Computed values

Q: What does SG4 give for TiCu3 (#59) (-0.5% uniaxial strain along [100])?
A: The calculated band gap is 0.00 eV.

Task: estimate the hybrid DFT (HSE06) result for Pd3Al (#194).
Answer: density of states within about 0.2 eV of the Fermi level 0.288 states/eV per atom, elastic constant C11 221.4 GPa, elastic constant C12 150.1 GPa, elastic constant C13 135.2 GPa, elastic constant C33 275.8 GPa and elastic constant C44 -6.78 GPa

Task: estimate the DFT (r2SCAN) result for Sc2ZnO4 (#160).
Answer: energy of formation -3.14 eV/atom

Task: estimate the DFT (r2SCAN) result for BaMg2Zn2 (#65).
Answer: density 4.051 g/cm³, mean distance to the nearest neighbour 2.856 Å, lattice constant a 4.079 Å, lattice constant b 16.84 Å, lattice constant c 3.780 Å and mean distance from the Mg site to its 6 nearest neighbours 2.881 Å

Q: What does v2-sregTM give for Ti3Ir2Ge3 (#189)?
A: The density of states within about 0.2 eV of the Fermi level is 0.716 states/eV per atom.

Q: What does GAM give for ordered Hf0.5Ti0.5Ge (#10)?
A: The calculated band gap is 0.00 eV.

Q: What does DFT-PBEsol give for ordered Sn0.25Si0.25Ge0.5 (#25) (-0.8% uniaxial strain along [100])?
A: The energy relative to the unstrained cell is 0.487 meV/atom and the uniaxial stress, positive in tension is -0.824 GPa.

Task: estimate the DFT (LDA) result for Pb4Se2TeS (Cm) (remark: doubtful: the gap is so narrow that the bands may be inverted).
Answer: hole mass (harmonic mean over directions) 0.085 m_e

Task: estimate the hybrid DFT (HSE06) result for AgGaSeTe (#24).
Answer: energy of formation -0.48 eV/atom

Task: estimate the DFT-PBEsol result for InSbF6 (#12).
Answer: mean electronic relative permittivity 2.787 and long-wavelength refractive index (mean over directions) 1.669

Task: estimate the DFT (r2SCAN) result for ordered Ge0.75Sn0.25O2 (#47).
Answer: density 6.385 g/cm³, mean distance to the nearest neighbour 1.903 Å, lattice constant a 2.965 Å, lattice constant b 6.360 Å, lattice constant c 6.407 Å and mean distance from the Sn site to its 6 nearest neighbours 2.008 Å

Q: What does hybrid DFT (HSE06) give for ScHfN (#187)?
A: The calculated band gap is 0.00 eV.

Task: estimate the DFT-PBEsol result for ordered MgS0.5Te0.5 (#160) (+1.5% biaxial strain in the (0001) plane).
Answer: volume 28.0 Å³/atom

Q: What does DFT (LDA) give for Zn4S2SeTe (#82)?
A: The lowest optical phonon at the zone centre (negative if imaginary) is 73.54 cm⁻¹.

Task: estimate the GW (G₀W₀@HSE06) result for CdSnZn2Te4 (#82) (+0.75% uniaxial strain along [001]).
Answer: calculated band gap 1.22 eV

Task: estimate the hybrid DFT (HSE06) result for CaGeIn4S8 (#160).
Answer: volume 24.1 Å³/atom